We ran revPBE+D3 on Lu in P63/mmc and found that its spin moment of Lu is 0.00 μB.

When intermetallic LuCo3 in #166 is calculated with RPBE, the spin moment of Lu is 0.18 μB and the spin moment of Co is 1.59 μB.